Calculations on SiCl<sub>3</sub>CH<sub>3</sub>* on Co(0001) with rev-vdW-DF2 (remark: this method missed its lab check on binding energies) yield a harmonic free energy of adsorption at 10 Pa (200 °C) of 0.72 eV, a harmonic free energy of adsorption at 10 Pa (300 °C) of 0.96 eV and a harmonic free energy of adsorption at 10 Pa (400 °C) of 1.19 eV.

With rev-vdW-DF2, we obtain for iPr-dad adsorbed on Ni/Si-terminated NiSi(010) (axes b < a < c) (iPr-dad: 1,4-diisopropyl-1,4-diazabutadiene) (remark: this method missed its lab check on binding energies) a harmonic free energy of adsorption at 10 Pa (200 °C) of -1.69 eV, a harmonic free energy of adsorption at 10 Pa (300 °C) of -1.37 eV and a harmonic free energy of adsorption at 10 Pa (400 °C) of -1.05 eV.

Calculations on Al(N(CH3)2)2Cp adsorbed on Al/Cu-terminated η2-CuAl(001) (axes b < c < a) with rev-vdW-DF2 (remark: this method missed its lab check on binding energies; an adsorbate's ring lies on the surface, and has nearly left its metal) yield a harmonic free energy of adsorption at 10 Pa (200 °C) of -1.45 eV, a harmonic free energy of adsorption at 10 Pa (300 °C) of -1.08 eV and a harmonic free energy of adsorption at 10 Pa (400 °C) of -0.72 eV.

Calculations on ZrCp2Cl2 adsorbed on Si-terminated ZrSi2(021) (axes c < a < b) with r2SCAN+rVV10//rev-vdW-DF2 (remark: the same calculation in rev-vdW-DF2 missed its lab check on binding energies) yield a harmonic free energy of adsorption at 10 Pa (200 °C) of 0.32 eV, a harmonic free energy of adsorption at 10 Pa (300 °C) of 0.61 eV and a harmonic free energy of adsorption at 10 Pa (400 °C) of 0.89 eV.

With optB88-vdW//rev-vdW-DF2, we obtain for CH2CNH adsorbed on Al-terminated NiAl(100) (remark: the same calculation in rev-vdW-DF2 missed its lab check on binding energies) a harmonic free energy of adsorption at 10 Pa (200 °C) of -2.03 eV, a harmonic free energy of adsorption at 10 Pa (300 °C) of -1.74 eV and a harmonic free energy of adsorption at 10 Pa (400 °C) of -1.45 eV.

With r2SCAN+rVV10//rev-vdW-DF2, we obtain for Co(EtCp)2 adsorbed on Co/Si-terminated CoSi2(110) (remark: the same calculation in rev-vdW-DF2 missed its lab check on binding energies) a harmonic free energy of adsorption at 10 Pa (200 °C) of -0.19 eV, a harmonic free energy of adsorption at 10 Pa (300 °C) of 0.12 eV and a harmonic free energy of adsorption at 10 Pa (400 °C) of 0.42 eV.

With r2SCAN+rVV10//rev-vdW-DF2, we obtain for CH<sub>3</sub>CHCH<sub>2</sub> on Al-terminated D0₂₃-ZrAl<sub>3</sub>(110) (remark: the same calculation in rev-vdW-DF2 missed its lab check on binding energies) a harmonic free energy of adsorption at 10 Pa (200 °C) of 0.32 eV, a harmonic free energy of adsorption at 10 Pa (300 °C) of 0.59 eV and a harmonic free energy of adsorption at 10 Pa (400 °C) of 0.85 eV.

Calculations on NHNH adsorbed on Rh(100) with rev-vdW-DF2 (remark: this method missed its lab check on binding energies) yield a harmonic free energy of adsorption at 10 Pa (200 °C) of -1.77 eV, a harmonic free energy of adsorption at 10 Pa (300 °C) of -1.49 eV and a harmonic free energy of adsorption at 10 Pa (400 °C) of -1.22 eV.

With rev-vdW-DF2, we obtain for HfF3 adsorbed on Si-terminated HfSi(210) (axes b < c < a) (remark: this method missed its lab check on binding energies) a harmonic free energy of adsorption at 10 Pa (200 °C) of -1.87 eV, a harmonic free energy of adsorption at 10 Pa (300 °C) of -1.59 eV and a harmonic free energy of adsorption at 10 Pa (400 °C) of -1.32 eV.

Calculations on HCHO adsorbed on RuAl(110) exposing both Al and Ru atoms with r2SCAN+rVV10//rev-vdW-DF2 (remark: the same calculation in rev-vdW-DF2 missed its lab check on binding energies; the slab's lower magnetic state isn't used) yield a harmonic free energy of adsorption at 10 Pa (200 °C) of -0.73 eV, a harmonic free energy of adsorption at 10 Pa (300 °C) of -0.46 eV and a harmonic free energy of adsorption at 10 Pa (400 °C) of -0.20 eV.

With rev-vdW-DF2, we obtain for cyclo[CH<sub>2</sub>CH<sub>2</sub>CH<sub>2</sub>CH<sub>2</sub>CH<sub>2</sub>CH<sub>2</sub>] on C49 TiSi<sub>2</sub>(021) with Si termination (cell axes ordered a < c < b) (remark: this method missed its lab check on binding energies) a harmonic free energy of adsorption at 10 Pa (200 °C) of 0.70 eV, a harmonic free energy of adsorption at 10 Pa (300 °C) of 0.92 eV and a harmonic free energy of adsorption at 10 Pa (400 °C) of 1.13 eV.

Calculations on Al(N(CH3)2)2(iPr-amd) adsorbed on Al-terminated Ni2Al3(10-11) (iPr-amd: N,N'-diisopropylacetamidinate) with rev-vdW-DF2 (remark: this method missed its lab check on binding energies) yield a harmonic free energy of adsorption at 10 Pa (200 °C) of -0.65 eV, a harmonic free energy of adsorption at 10 Pa (300 °C) of -0.27 eV and a harmonic free energy of adsorption at 10 Pa (400 °C) of 0.11 eV.